Calculated properties

formula; space group; system; method; remark; result
V_O near the interfaces of SiO2 on the two polar faces of 4H-SiC; -; 2.6 Å into the amorphous SiO2 from interface 2, the C face, (000-1), of 4H-SiC against SiO2, total charge 0, reaction: Si-Si + H2 → Si-H + H-Si; r2SCAN + harmonic transition-state theory; "one path at one site in one model; only H's modes are counted; no tunnelling; not checked against measurements"; "hydrogen/deuterium rate ratio of the forward reaction at 125 °C 1.8; hydrogen/deuterium rate ratio of the forward reaction at 400 °C 2.0; ratio of reverse rate constants for H and D, kr(H)/kr(D), at 125 °C 3.1; ratio of reverse rate constants for H and D, kr(H)/kr(D), at 400 °C 2.1"
gallium nitride; -; nitrogen–scandium defect pair (N_i–Sc_Ga), charge -1, atom: N with 1 N at 1.45 Å, 2 Ga at 1.80 to 2.17 Å and 1 Sc at 1.99 Å, part of the defect; PBEsol ΔSCF on r2SCAN geometries; such values missed their lab check; N 1s XPS chemical shift relative to the defect-free host -0.96 eV
Mo diffusion along the coincidence interface of Ru(0001) with Ta-terminated WC-type TaN(0001); -; 16:13 coincidence cell, rotation angle 13.9°, TaN strained by 2.2% and 2.2%; PBEsol; "the same calculation in r2SCAN missed its lab check; an idealized interface"; substitutional molybdenum energy relative to the most stable molybdenum state there 0.00 eV
(101) surface of α-cristobalite SiO2 with 4.9 Q³ silanols/nm²; -; band of the O-H stretch of hydrogen-bonded OH bonded to Si (one mode per cell) at the reacting site before the step Zr-O-H* + Hf(NMe2)4 → Zr-O-Hf(NMe2)3* + HNMe2 (earlier: ZrCl4 binds at O-H and loses Cl as HCl, then H2O replaces the grafted group's Cl with OH, releasing HCl (three times)), 1.6 nm² surface cell; rev-vdW-DF2; such values missed their lab check in r2SCAN+rVV10; harmonic wavenumber 3230 cm-1
α-alumina; R-3c, no. 167; substitutional silicon impurity at the aluminum site (SiAl), spin state with total moment 1 μB for defect charge -2 and 0 μB for defect charge -3; HSE06; such values missed their lab check; "ΔE_rel at q = -2, initial geometry q = -3 2.60 eV; ΔE_rel at q = -3, initial geometry q = -2 1.61 eV"
amorphous In-Ga mixed oxide with a molar In-to-Ga ratio of 1:2; -; "O atom (bonded to 1 In and 2 Ga; 3.52 Å from the defect) at an O vacancy holding one H (charge -1; as H on metal; the missing O was bonded to 3 Ga; nearest metals Ga at 2.0 Å, Ga at 2.0 Å, Ga at 2.6 Å, In at 3.2 Å and Ga at 3.3 Å)"; r2SCAN; "not checked against measurements; a learned potential made the glass; metals trap two of the electrons, and in HSE06 such forms are almost never as stable as charge +1; without the cell's charged background, about 0.2 eV higher per unit of positive charge; with the core hole its sign may differ"; "O 1s binding energy shift without final-state effects, relative to the O average in the defect-free film -0.11 eV; initial-state O 1s core-level binding energy shift relative to the same atom in the defect-free structure -0.41 eV"
adsorbed MoCl5 on the Si-terminated (110) surface of Mo3Si at a preadsorbed Si coverage of 8.9 atoms nm⁻²; -; supercell area of 1.35 nm²; rev-vdW-DF2; it may split as it lands; "shortest interfacial Mo–Si bond, adsorbate Mo to surface Si 2.51 angstrom; shortest interfacial Cl–Si bond, adsorbate Cl to surface Si 2.19 angstrom; maximum Mo-Cl bond length within the adsorbate 2.72 angstrom"
θ-TaN(0001) with 1 ML NH on the bulk-continuation N sites; -; reaction N-H* + Hf(NMe2)4 → N-Hf(NMe2)3* + HNMe2 (first ligand exchange), 0.89 nm² supercell; r2SCAN+rVV10; "this method missed its lab check on barriers; a higher saddle may lie on the way; crowded by its periodic images; its electronic state is in doubt"; "transition-state energy relative to the adsorbed state 0.57 eV; TS energy vs. separated reactants -0.46 eV; energy barrier of the reverse surface reaction, from adsorbed products 0.60 eV"
low-density amorphous InGaZnO4 (5.53 g/cm³); -; O atom (neighbours Ga at 1.90 Å (which has 4 O), Ga at 1.94 Å (5 O), Zn at 2.12 Å (5 O), In at 2.17 Å (6 O)), pristine, quenched model 5, 1 eV broadening, energies calibrated against the measured ZnO peak; LAK with a full core hole on r2SCAN geometries; "not checked against measurements; a learned potential made the glass"; "O K-edge absorption intensity at the top of peak 1 of 2 (as a cross section) 1.18 Mb; maximum cross-section σ_max of O K-edge absorption peak 2 of 2 0.55 Mb"
gaseous NiCl2(OMe2); -; name: dichloro(dimethyl ether)nickel; CCSD(T)//ωB97X-D3(BJ); not checked against measurements; "vertical ionization potential 10.27 eV; vertical electron affinity 2.07 eV; electron affinity (adiabatic, anion in loosely held pieces) 2.32 eV; vertical photodetachment energy of the anion (loosely associated fragments) 3.43 eV"
H2SO4-induced splitting of In(OH)2(H2O)-PH2 (InP model cluster) at its In–P bond under aqueous conditions; -; 3 additional explicit water molecules, 1 M preassociated etchant, incoming ligand binds to the metal first; r2SCAN-D4/SMD//B3LYP-D4; "this method missed its lab check; the change with temperature is unreliable; the metal has fewer neighbors than in many solids, so may react far more easily than its film; the metal may hold too few waters; ωB97M-V's barriers on metals are below measured ones"; "decadic logarithm of the Eyring–Polanyi rate per bond in s⁻¹ at 80 °C with the pre-formed etchant complex at 1 mol dm⁻³ 1.5; decadic logarithm of the Eyring–Polanyi rate per bond in s⁻¹ at 160 °C with the pre-formed etchant complex at 1 mol dm⁻³ 3.4"
amorphous In-Ga oxide (In:Ga = 1:5); -; "Ga atom (bonded to 4 O; to 5 O without the defect; 3.43 Å from the defect) at an O vacancy (charge +2; the missing O was bonded to 1 In and 2 Ga; nearest metals Ga at 2.4 Å, Ga at 2.6 Å, In at 2.6 Å, In at 3.0 Å and Ga at 3.1 Å)"; HSE06 on r2SCAN geometries; "such values missed their lab check; a learned potential made the glass; includes a lasting rearrangement of the glass"; ⁷¹Ga C_Q -9.7 MHz
amorphous In-Zn mixed oxide with a molar In-to-Zn ratio of 2:1; -; "Zn atom (bonded to 5 O; to 4 O without the defect; 3.02 Å from the defect) at interstitial H (charge +1; as a hydroxyl; nearest metals Zn at 2.4 Å, In at 2.6 Å, In at 2.7 Å, In at 2.7 Å and Zn at 3.0 Å)"; HSE06 on r2SCAN geometries; "such values missed their lab check; a learned potential made the glass; includes a lasting rearrangement of the glass"; ⁶⁷Zn C_Q -31.5 MHz
cubic scandium oxide; Ia-3, no. 206; hydrogen–nitrogen defect pair (H_i–N_O), ground-state structure at each charge state q; HSE06; "the pair may not be bound; not checked against measurements"; "(0/-2) charge transition level above the VBM at -1.5% hydrostatic volume change 4.708 eV; (0/-2) charge transition level above the VBM at +1.5% hydrostatic volume change 4.633 eV; (0/-2) transition level above the valence band maximum under -2% biaxial (001) in-plane strain, for the lowest-energy orientation 4.685 eV; (0/-2) transition level above the valence band maximum under +2% biaxial (001) in-plane strain, for the lowest-energy orientation 4.540 eV; defect level E(0/-2) − Ev in the most stable orientation, uniaxially stressed along [110] to -1% strain 4.665 eV; defect level E(0/-2) − Ev in the most stable orientation, uniaxially stressed along [110] to +1% strain 4.645 eV"
HZO; Pc, no. 7; titanium–fluorine defect pair (TiHf–FO), polar orthorhombic phase, Hf and Zr in alternate (001) planes, charge -1, spin 1, on the O site with 2 Hf and 1 Zr at a mean 2.11 Å, about C1 symmetry, nucleus: O with 2 Zr at 2.11 to 2.18 Å, 1 Ti at 2.16 Å and 1 Hf at 2.17 Å, 2.16 Å from the atom with the most spin; DD-PBE0 on HSE06 geometries; -; "isotropic ¹⁷O hyperfine constant A_iso 2.34 MHz; ¹⁷O dipolar hyperfine coupling T (A∥ = a_iso + 2T) 0.59 MHz; ¹⁷O quadrupole coupling constant -1.20 MHz; N↑ − N↓ in the atom's Voronoi cell 0.032 electrons"
TiO2-terminated (001) surface of tetragonal SrTiO3, bare before adsorbing 0.8 HCl per nm²; -; 1.21 nm² supercell; rev-vdW-DF2//r2SCAN+rVV10; -; surface-modification-induced change in vacuum level relative to the electrostatic potential at the slab center 0.54 eV
GeO2/Ge(110) interface; -; "O atom (bonded to 2 Ge at 1.74 to 1.77 Å with an angle of 132°; 3.3 Å from the defect's centre; 0.6 Å into the amorphous GeO2 from the interface) at a Ge dangling bond (backed by three Ge) (charge 0; spin moment 1 μB; 0.9 Å into the Ge from the interface) in a stack"; r2SCAN ΔSCF on HSE06 geometries; "atoms' shifts narrowly missed their lab check; one small model of the interface; the mean of any spin-split line"; core-level shift (CLS) of O 1s from its mean binding energy inside the pristine (defect-free) amorphous GeO2 -1.07 eV
amorphous In-Ga-Zn-O (In:Ga:Zn = 1:2:1); -; O atom (bonded to 3 In and 1 Ga at 2.07 to 2.19 Å), pristine, quenched model 7; HSE06 on r2SCAN geometries; "such values missed their lab check; a learned potential made the glass"; nuclear quadrupole coupling constant C_Q of ¹⁷O 2.37 MHz
otherwise hydrogen-saturated 2×1 silicon (001) surface; -; "band of the Si-Ge stretch of GeH3 bonded to Si (mixed with the motion of the slab's own bonds; one mode per cell) at the reacting site after the step Ge2H6(g) → GeH3* + GeH3* (at the two atoms of one dimer (bare Si and bare Ge)), 2.4 nm² surface cell"; r2SCAN+rVV10; "the product may have lower forms; less sure, as it couples to atoms that were held"; relative contribution of the named vibration to the band 63 %
low-k organosilicate glass (SiCOH) with a 1:1 CH3:Si ratio (Si22C22O33H66 supercell); -; reaction Si-CH3 + HBr → Si-Br + CH4 of one molecule with one Si-CH3 bond, one bond chosen as typical, d = 1.84 Å, attacked Si: O 1.63/1.63/1.63 Å, C 1.84 Å, leaving C: 3 H + 1 Si, at 111/111/111° to the bond; r2SCAN+rVV10; the glass is a bond-switching model; "calculated zone-center band gap of the bare supercell before adding the molecule 5.91 eV; calculated band gap Eg of the simulation cell (Γ point, pre-reactive complex) 5.83 eV; calculated zone-center band gap of the transition-state supercell 3.98 eV; calculated zone-center band gap of the reacted supercell 5.88 eV"
pristine Ta(110) slab; -; "band of the skeletal bend at CH bonded to two C and two Ta (mixed with the symmetric Ta-C stretch of CH bonded to two C and two Ta; the lower in wavenumber of 2 such; 2 modes per cell) at the reacting site after the step RuCp2 → Ru(C5H5)* + C5H5*, 1.2 nm² surface cell"; r2SCAN+rVV10; "not checked against measurements; the product may have lower forms"; integrated IR absorption intensity per cell, polarised along the surface normal 0.2 km/mol
amorphous In-Zn mixed oxide with a molar In-to-Zn ratio of 1:5; -; "O atom (of a hydroxyl; neighbours Zn at 2.01 Å (which has 4 O), Zn at 2.08 Å (5 O), In at 2.25 Å (5 O); H at 0.991 Å; 0.99 Å from the defect) at interstitial H (charge +1; as a hydroxyl; nearest metals Zn at 2.4 Å, In at 2.8 Å, Zn at 2.8 Å, Zn at 2.8 Å and In at 2.9 Å), broadening = 1 eV, energy calibrated to expt. ZnO peak"; LAK with a full core hole on r2SCAN geometries; "not checked against measurements; a learned potential made the glass; includes a lasting rearrangement of the glass"; "O K-edge absorption intensity at the top of peak 1 of 3 (as a cross section) 1.00 Mb; maximum cross-section σ_max of O K-edge absorption peak 2 of 3 1.23 Mb; O K-edge XAS peak height (absolute cross section, 3rd of 3 peaks) 0.39 Mb"
2-atom Bi cluster on hydroxylated monoclinic HfO2(-111), with 2.3 terminal OH and 2.3 bridging OH per nm²; -; adsorbed without reacting with the surface; HSE06+D3(BJ)//r2SCAN+rVV10; the same calculation in r2SCAN+rVV10 missed its lab check; energy of the heaped or upright form relative to the flat-lying form 0.65 eV
rutile SnO2; P42/mnm; Ga on Sn's site next to Ta on Sn's site, charge +1, spin 1/2, about Cs symmetry, nucleus: Sn with 6 O at 2.06 to 2.07 Å, 4.66 Å from the atom with the most spin; PBEsol on HSE06 geometries; the isotropic part lacks core polarization; "Fermi contact term of the ¹¹⁹Sn hyperfine interaction 29.7 MHz; A_dip(¹¹⁹Sn) (A∥ = A_iso + 2A_dip) 0.43 MHz"
reaction IrCp(CO)2* + O* → Ir(CO)2* + cyclo[CH(O)CHCHCHCH]* on Ir(111) precovered with 7.4 O per nm²; -; supercell area of 1.61 nm²; rev-vdW-DF2; "the barrier may be far too high, as the path may not begin at the reactant's lowest pose; the barrier may be too low, as DFT didn't follow the whole path; a lower path may have been missed; DFT didn't follow the whole path"; "r(Ir···C) of the scissile bond in the transition structure 2.92 angstrom; length of the forming C-O bond in the transition state 1.42 angstrom; imaginary frequency of the transition state (magnitude, rigid slab) 74 cm-1; net Bader charge on the adsorbate in the activated complex -0.23 e; E_ZPE(TS) − E_ZPE(IS) -0.05 eV"
one H atom on free-standing monolayer 1H-MoS2 with two S vacancies, one in each face and as close as they can be; -; -; transition-state theory on RPBE-D3(0) on r2SCAN+rVV10 geometries; "not checked against measurements; only between two bound sites, not for getting free; leaving the opening costs more; rough, by a factor of ten or more; no tunnelling"; "log₁₀ of the rate in s⁻¹ of crossing the membrane's permeation barrier from the landing site (T = 25 °C) 6.1; log₁₀ of the rate in s⁻¹ of crossing the membrane's permeation barrier from the landing site (T = 400 °C) 10.0"
amorphous Ga-Zn mixed oxide with a molar Ga-to-Zn ratio of 2:1; -; "Ga atom (with a share of the trapped electrons; neighbours O at 1.83, 1.86 and 1.91 Å; nearest metal Zn at 2.49 Å; 1.57 Å from the defect) at an O vacancy (charge 0; the missing O was bonded to 2 Ga and 1 Zn; nearest metals Ga at 1.5 Å, Ga at 1.6 Å, Zn at 1.6 Å, Zn at 3.7 Å and Ga at 3.8 Å)"; HSE06 ΔSCF on r2SCAN geometries; "not checked against measurements; a learned potential made the glass"; core-electron binding energy shift ΔCEBE of Ga 2p from the Ga mean in the defect-free film -0.24 eV
La2Hf2O7 in non-crystalline form; -; reaction Hf-O + NH3 → Hf-NH2 + H-O of one molecule with one Hf-O bond, at one 1.99 Å bond picked for a low product, with the attacked Hf bonded to 5 O, and the leaving O to 2 Hf and 2 La at angles of 95°, 124° and 127° to the bond, in the product; r2SCAN+rVV10; "a learned potential made the glass; other bonds change too; the attacked bond doesn't fully break"; "attacked-Hf Bader charge 2.57 e; Bader charge q(O) of the leaving atom -1.38 e; Bader charge of the nitrogen from the molecule -1.44 e; Bader charge q(H) of the transferred atom 0.62 e"
pristine Mo(110) slab; -; band of the Mo-F stretch of F bonded to Mo and W (4 modes per cell) at the reacting site after the step WF6 → WF5* + F*, 1.1 nm² surface cell; r2SCAN+rVV10; the product may have lower forms; "avg. bond length (stretching bonds) 2.208 angstrom; axial component of the bond's Cartesian interatomic force constant 4.0 eV/Å²; relative contribution of the named vibration to the band 77 %"
TiN; Fm-3m; open step along [11-2] on the N-ended (111) surface, unreconstructed, one layer high, from the vicinal (243) surface with terraces 8.9 Å wide, second lowest-energy edge termination in PBEsol at midway chemical potentials, whose least coordinated atom is N with 2 neighbours, stoichiometric, for the N atom with 2 neighbours within 2.53 Å; PBEsol; -; "displacement u⊥ from the bulk lattice site (normal to the vicinal plane, positive outwards) -0.20 angstrom; average change from bulk in the lengths of bonds to neighboring atoms -14.9 %"
one additional B atom incorporated in an amorphous TiN matrix; -; in one cell, at the highest saddle of the easiest endless path, with nearby atoms N 1.43, Ti 2.33, Ti 2.36, Ti 2.38, Ti 2.38, Ti 2.76, Ti 2.84 Å away, without zero-point energy; PBEsol on rescaled r2SCAN geometries; "not checked against measurements; the glass itself settled at a site, which makes this unsure; a most stable site has a host atom moved to another place, and a lower one may have been missed; an unconverged hop may be higher; for H in metallic glasses such barriers are mostly above the measured ones; a learned potential made the glass"; activation energy for diffusion 1.91 eV
reaction AlH(CH3)2* → AlH(CH3)* + CH3* on Al-terminated RuAl(100) precovered with 1.9 chd per nm²; -; 1.61 nm² cell, chd: 1,3-cyclohexadiene; RPBE//rev-vdW-DF2; the clean surface's cell may differ in width; change in transition-state energy from the clean surface, with both energies relative to the gas 0.47 eV